At the DD-RSH-CAM level, a Re-on-Sr substitution in cubic strontium titanium oxide (Pm-3m) (remark: an unsure finite-size correction) shows a ZPL position for electron capture by a center of charge +5 of 2.53 eV, a Franck-Condon shift d_FC for capture of an electron by a center of charge +5 of 1.19 eV, a mean energy of the phonons coupled to electron capture by a center of charge +5 of 82 meV, a lower-bound Huang-Rhys factor for capture of an electron by the defect with charge +5 of 14.5, a classical activation energy for non-radiative electron capture by a centre of charge +5 of 0.38 eV and a PL band maximum ħω_max for radiative capture of a CBM electron in charge state +5 of 1.34 eV. At the hybrid DFT (HSE06) level, an interstitial W atom in Bi3SbTe6 (R-3m) (ordered alloy) (remark: a lower state may be missing; a charge may not be stable; this method missed its lab check on levels) shows a zero-phonon line for hole capture in charge state +2 of 0.46 eV, a lattice reorganization energy λ (h⁺ capture, initial q = +2) of 0.53 eV, a mean phonon energy ħω for hole capture at q = +2 of 10 meV, a lower bound on the HR factor for hole capture at charge +2 of 50.3 and a classical NMP hole-capture barrier (initial charge state +2) of 0.00 eV. According to hybrid DFT (HSE06), As on Zn's site in Zn4SeS3 (P-43m) (an ordered alloy) has a zero-phonon line for hole capture in charge state 0 of 1.88 eV, a lattice reorganization energy λ (h⁺ capture, initial q = 0) of 0.78 eV, a mean phonon energy ħω for hole capture at q = 0 of 18 meV, a lower bound on the HR factor for hole capture at charge 0 of 42.8, a classical NMP hole-capture barrier (initial charge state 0) of 0.39 eV and a free-to-bound emission peak (radiative hole capture, initial q = 0) of 1.11 eV. At the DD-RSH-CAM level, a Zr-on-Ge substitution in ordered GeSe0.25S0.75 (P-1) (ordered alloy, Wyckoff position 2i with 2 S and 1 Se neighbors at an average distance of 2.48 Å) shows a ZPL position for electron capture by a center of charge +2 of 0.94 eV, a Franck-Condon shift d_FC for capture of an electron by a center of charge +2 of 0.22 eV, a mean energy of the phonons coupled to electron capture by a center of charge +2 of 24 meV, a lower-bound Huang-Rhys factor for capture of an electron by the defect with charge +2 of 9.0, a classical activation energy for non-radiative electron capture by a centre of charge +2 of 0.60 eV and a PL band maximum ħω_max for radiative capture of a CBM electron in charge state +2 of 0.72 eV. At the DD-RSH-CAM level, a La-on-Sn substitution in zinc orthostannate (Zn2SnO4) (P4_122) (remark: a charge may not be stable; this method missed its lab check on levels) shows a ZPL position for electron capture by a center of charge 0 of 2.76 eV, a Franck-Condon shift d_FC for capture of an electron by a center of charge 0 of 1.20 eV, a mean energy of the phonons coupled to electron capture by a center of charge 0 of 49 meV, a lower-bound Huang-Rhys factor for capture of an electron by the defect with charge 0 of 24.6, a classical activation energy for non-radiative electron capture by a centre of charge 0 of 0.50 eV and a PL band maximum ħω_max for radiative capture of a CBM electron in charge state 0 of 1.56 eV. According to hybrid DFT (HSE06), an interstitial Fe atom in 1T-hafnium disulphide (P-3m1) (remark: a lower state may be missing; this method missed its lab check on levels) has a zero-phonon line for hole capture in charge state +1 of 1.47 eV, a lattice reorganization energy λ (h⁺ capture, initial q = +1) of 0.33 eV, a mean phonon energy ħω for hole capture at q = +1 of 30 meV, a lower bound on the HR factor for hole capture at charge +1 of 11.1, a classical NMP hole-capture barrier (initial charge state +1) of 0.98 eV and a free-to-bound emission peak (radiative hole capture, initial q = +1) of 1.14 eV. At the DD-RSH-CAM level, interstitial Ag in tetragonal BaTiO3 (P4mm) (remark: the perfect host is probably unstable at 0 K; a lower state may be missing; this method missed its lab check on levels) shows a zero-phonon line for hole capture in charge state +1 of 2.34 eV, a lattice reorganization energy λ (h⁺ capture, initial q = +1) of 1.07 eV, a mean phonon energy ħω for hole capture at q = +1 of 61 meV, a lower bound on the HR factor for hole capture at charge +1 of 17.5, a classical NMP hole-capture barrier (initial charge state +1) of 0.38 eV and a free-to-bound emission peak (radiative hole capture, initial q = +1) of 1.28 eV. At the r2SCAN+rVV10 with HSE06 band edges level, an interstitial Mo atom in ordered GeSe0.75S0.25 (P-1) (ordered alloy) (remark: a lower state may be missing) shows a ZPL position for electron capture by a center of charge +2 of 0.74 eV. At the r2SCAN with HSE06 band edges level, Fe on Pb's site in PbZrO3 (Pbam) (on the 4g site with 4 O neighbours at a mean 2.50 Å) (remark: this method missed its lab check on levels) shows a ZPL position for electron capture by a center of charge +1 of 1.94 eV, a Franck-Condon shift d_FC for capture of an electron by a center of charge +1 of 1.28 eV, a mean energy of the phonons coupled to electron capture by a center of charge +1 of 65 meV, a lower-bound Huang-Rhys factor for capture of an electron by the defect with charge +1 of 19.7 and a classical activation energy for non-radiative electron capture by a centre of charge +1 of 0.08 eV. At the hybrid DFT (HSE06) level, W on Al's site in GaAl3P4 (P-43m) (an ordered alloy) shows a zero-phonon line for hole capture in charge state 0 of 1.42 eV, a lattice reorganization energy λ (h⁺ capture, initial q = 0) of 0.12 eV, a free-to-bound emission peak (radiative hole capture, initial q = 0) of 1.30 eV and a free-to-bound emission linewidth at 300 K (hole capture in charge state 0) of 0.18 eV. At the hybrid DFT (HSE06) level, a Ge-on-P substitution in ordered In0.5Al0.5P (P-4m2) (remark: not checked against measurements) shows a ZPL position for electron capture by a center of charge 0 of 1.61 eV, a Franck-Condon shift d_FC for capture of an electron by a center of charge 0 of 0.30 eV, a mean energy of the phonons coupled to electron capture by a center of charge 0 of 29 meV, a lower-bound Huang-Rhys factor for capture of an electron by the defect with charge 0 of 10.3, a classical activation energy for non-radiative electron capture by a centre of charge 0 of 1.43 eV and a PL band maximum ħω_max for radiative capture of a CBM electron in charge state 0 of 1.31 eV. According to r2SCAN with HSE06 band edges, a Ba-on-Ga substitution in zinc blende gallium(III) phosphide (remark: this method missed its lab check on levels) has a ZPL position for electron capture by a center of charge 0 of 1.14 eV, a Franck-Condon shift d_FC for capture of an electron by a center of charge 0 of 0.27 eV, a mean energy of the phonons coupled to electron capture by a center of charge 0 of 33 meV, a lower-bound Huang-Rhys factor for capture of an electron by the defect with charge 0 of 8.0, a classical activation energy for non-radiative electron capture by a centre of charge 0 of 0.71 eV and an emission FWHM at 300 K for electron capture in charge state 0 of 0.30 eV. According to DD-RSH-CAM, Ir on Al's site in InAl3P4 (P-43m) (an ordered alloy) has a ZPL position for electron capture by a center of charge +1 of 1.65 eV, a Franck-Condon shift d_FC for capture of an electron by a center of charge +1 of 0.16 eV, a mean energy of the phonons coupled to electron capture by a center of charge +1 of 35 meV, a lower-bound Huang-Rhys factor for capture of an electron by the defect with charge +1 of 4.5, a classical activation energy for non-radiative electron capture by a centre of charge +1 of 3.43 eV and a PL band maximum ħω_max for radiative capture of a CBM electron in charge state +1 of 1.49 eV. At the r2SCAN with HSE06 band edges level, an interstitial Mo atom in rutile germanium oxide (remark: a lower state may be missing; an unsure finite-size correction) shows a zero-phonon line for hole capture in charge state +2 of 2.07 eV, a lattice reorganization energy λ (h⁺ capture, initial q = +2) of 0.89 eV, a mean phonon energy ħω for hole capture at q = +2 of 75 meV, a lower bound on the HR factor for hole capture at charge +2 of 11.9, a classical NMP hole-capture barrier (initial charge state +2) of 0.39 eV and a free-to-bound emission linewidth at 300 K (hole capture in charge state +2) of 0.64 eV. At the r2SCAN with HSE06 band edges level, a Pt-on-Zn substitution in ordered Mg0.25Zn0.75Se (P-43m) (ordered alloy) shows a zero-phonon line for hole capture in charge state -1 of 1.65 eV, a lattice reorganization energy λ (h⁺ capture, initial q = -1) of 0.69 eV, a mean phonon energy ħω for hole capture at q = -1 of 16 meV, a lower bound on the HR factor for hole capture at charge -1 of 44.2, a classical NMP hole-capture barrier (initial charge state -1) of 0.34 eV and a free-to-bound emission linewidth at 300 K (hole capture in charge state -1) of 0.45 eV. According to r2SCAN with HSE06 band edges, Ba on B's site in zinc-blende BP (F-43m) (remark: this method missed its lab check on levels) has a zero-phonon line for hole capture in charge state -1 of 1.23 eV. According to hybrid DFT (HSE06), interstitial Ti in orthorhombic Sb2Se3 (Pnma) (remark: a lower state may be missing; this method missed its lab check on levels) has a ZPL position for electron capture by a center of charge +4 of 0.85 eV, a Franck-Condon shift d_FC for capture of an electron by a center of charge +4 of 0.18 eV, a mean energy of the phonons coupled to electron capture by a center of charge +4 of 22 meV, a lower-bound Huang-Rhys factor for capture of an electron by the defect with charge +4 of 8.2, a classical activation energy for non-radiative electron capture by a centre of charge +4 of 0.63 eV and a PL band maximum ħω_max for radiative capture of a CBM electron in charge state +4 of 0.67 eV. At the r2SCAN+rVV10 with HSE06 band edges level, an interstitial Cr atom in rock salt lead(II) selenide (Fm-3m) (remark: a lower state may be missing; a charge may not be stable; this method missed its lab check on levels) shows a ZPL position for electron capture by a center of charge +2 of 0.53 eV, a Franck-Condon shift d_FC for capture of an electron by a center of charge +2 of 0.22 eV, a mean energy of the phonons coupled to electron capture by a center of charge +2 of 14 meV, a lower-bound Huang-Rhys factor for capture of an electron by the defect with charge +2 of 14.9, a classical activation energy for non-radiative electron capture by a centre of charge +2 of 0.12 eV and an emission FWHM at 300 K for electron capture in charge state +2 of 0.25 eV. According to r2SCAN with HSE06 band edges, an interstitial Ru atom in Al7BN8 (Cm) (ordered alloy) (remark: a lower state may be missing) has a ZPL position for electron capture by a center of charge +2 of 2.92 eV, a Franck-Condon shift d_FC for capture of an electron by a center of charge +2 of 2.22 eV, a mean energy of the phonons coupled to electron capture by a center of charge +2 of 36 meV and a classical activation energy for non-radiative electron capture by a centre of charge +2 of 0.05 eV. According to DD-RSH-CAM, an Er-on-Al substitution in α-aluminum trifluoride (R-3c) has a ZPL position for electron capture by a center of charge +1 of 12.17 eV, a Franck-Condon shift d_FC for capture of an electron by a center of charge +1 of 2.83 eV, a mean energy of the phonons coupled to electron capture by a center of charge +1 of 58 meV, a lower-bound Huang-Rhys factor for capture of an electron by the defect with charge +1 of 49.2, a classical activation energy for non-radiative electron capture by a centre of charge +1 of 7.72 eV and a PL band maximum ħω_max for radiative capture of a CBM electron in charge state +1 of 9.34 eV. At the r2SCAN with HSE06 band edges level, an Au-on-Dy substitution in cubic dysprosium(III) oxide (Wyckoff position 24d, coordinated by 6 O at an average distance of 2.28 Å) (remark: may be too deep) shows a ZPL position for electron capture by a center of charge -1 of 2.88 eV, a Franck-Condon shift d_FC for capture of an electron by a center of charge -1 of 1.43 eV, a mean energy of the phonons coupled to electron capture by a center of charge -1 of 48 meV, a lower-bound Huang-Rhys factor for capture of an electron by the defect with charge -1 of 29.8, a classical activation energy for non-radiative electron capture by a centre of charge -1 of 0.37 eV and an emission FWHM at 300 K for electron capture in charge state -1 of 0.72 eV. At the DD-RSH-CAM level, a Ba-on-Ga substitution in luzonite Ga0.75Al0.25As (P-43m) (ordered alloy) (remark: this method missed its lab check on levels) shows a ZPL position for electron capture by a center of charge 0 of 1.15 eV, a Franck-Condon shift d_FC for capture of an electron by a center of charge 0 of 0.29 eV, a mean energy of the phonons coupled to electron capture by a center of charge 0 of 16 meV, a classical activation energy for non-radiative electron capture by a centre of charge 0 of 0.65 eV, a PL band maximum ħω_max for radiative capture of a CBM electron in charge state 0 of 0.86 eV and an emission FWHM at 300 K for electron capture in charge state 0 of 0.29 eV. At the hybrid DFT (HSE06) level, an Ir-on-Al substitution in ordered Ga0.5Al0.5Sb (P-4m2) (ordered alloy) (remark: a lower state may be missing) shows a zero-phonon line for hole capture in charge state -1 of 0.73 eV, a lattice reorganization energy λ (h⁺ capture, initial q = -1) of 0.12 eV, a mean phonon energy ħω for hole capture at q = -1 of 17 meV, a lower bound on the HR factor for hole capture at charge -1 of 7.3, a classical NMP hole-capture barrier (initial charge state -1) of 0.73 eV and a free-to-bound emission peak (radiative hole capture, initial q = -1) of 0.60 eV. According to DD-RSH-CAM, Ir on Sc's site in ScAl7N8 (Cm) (an ordered alloy) has a zero-phonon line for hole capture in charge state 0 of 3.00 eV, a lattice reorganization energy λ (h⁺ capture, initial q = 0) of 0.70 eV, a mean phonon energy ħω for hole capture at q = 0 of 81 meV, a lower bound on the HR factor for hole capture at charge 0 of 8.6, a classical NMP hole-capture barrier (initial charge state 0) of 1.90 eV and a free-to-bound emission peak (radiative hole capture, initial q = 0) of 2.31 eV.